Simulation summary

Zn2Si3O8 (C2/m), neutral O vacancy (next to 1 Si), 39-atom cell, from the pure elements; r²SCAN; defect formation enthalpy ΔHf: 4.35 eV
Cs2ClF (P4/mmm); PBEsol; ε∞ (isotropic average): 2.413; n_avg (long-wavelength limit, mean over directions): 1.553; refractive index difference ne − no: -0.004
PtTa4 (P-1); PBEsol; volume: 17.1 Å³ per atom
GaPt2Zr2Sb (I-42d); PBEsol; reciprocal of the direction-averaged inverse hole effective mass: 0.630 m₀
Rh2Sb (Pnma), neutral rhodium vacancy defect (Vac(Rh)) (site 2 of 2), 24-site supercell, μ_Rh at the Rh-rich limit; PET-MAD-S 1.6 (machine-learned potential); defect formation enthalpy ΔHf: 0.60 eV
MnTi2CrZr2 (Cmcm); PBEsol; transverse elastic wave velocity in the polycrystal: 2.301 km s⁻¹; θD^el: 306.4 K
TaNi6Zn (P4/mmm), neutral Ta vacancy, 32-atom cell; WC; density of states N(E) averaged over approximately EF ± 0.4 eV: 1.127 states/eV per atom; DOS spin polarization near EF: -20.54 %; net magnetic moment of the simulation cell (spin only): 4.025 μ_B; maximum local spin moment: 0.271 μ_B
Bi2AuRb2Cs3 (R-3m); r²SCAN; C44: 3.40 GPa; polycrystalline Poisson's ratio ν (Hill average): 0.307; polycrystalline longitudinal sound velocity: 2.029 km s⁻¹; transverse elastic wave velocity in the polycrystal: 1.070 km s⁻¹; θD^el: 99.80 K
CoEuGe3(100) surface (I4mm), slab thickness = 6.4 Å; PBEsol; surface energy: 1.20 J m⁻²
AlZn7 (Fm-3m), aluminum-site mercury (Hg(Al)), site fraction 1/4; r2SCAN+SOC; substitution energy: 0.37 eV
TiCuGe(010) surface (Pnma), slab thickness = 9.5 Å; r²SCAN; surface energy: 1.89 J m⁻²
rhombohedral double perovskite TaBiBa2O6, tantalum-site lithium (Li(Ta)), site fraction 1/4; r2SCAN+rVV10; substitution energy: 8.27 eV
Ni6PdCo2(001) surface (C2/m), slab thickness = 21.3 Å; LDA; magnetic moment per atom: 0.84 Bohr magnetons per atom
germanium(II) telluride (P212121); HSE06; calculated minimum direct band gap: 1.157 eV
Cu2ScY(110) surface (P4/mmm), slab thickness = 9.4 Å; vdW-DF-cx (remark: doubtful); density of states N(E) averaged over approximately EF ± 0.2 eV: 0.992 states/eV per atom
K2SCl6 (Fm-3m), chlorine-site selenium (Se(Cl)), site fraction 1/24; DD-RSH-CAM (remark: doubtful); calculated largest energy gap near the Fermi level: 2.245 eV; calculated occupied-unoccupied gap: 2.245 eV